Calculated properties

Task: estimate the r2SCAN+rVV10 result for zinc-blende HgSe (space group F-43m).
Answer: DOS at the Fermi level (SOC included) 0.00 per eV per atom